N on O's site in amorphous InGaZnO4 (cooled at 3 K/ps), at an O site originally bonded to Ga at 1.88 Å, Zn at 2.02 Å, Zn at 2.10 Å, In at 2.29 Å / HSE06 (relaxed in HSE06) (remark: a learned potential made the glass; not checked against measurements, and a related check on crystals missed; one site in one model) / trap depth Ec − Et (0/−1) 0.86 eV / trap level Et − Ev (0/−1) 1.80 eV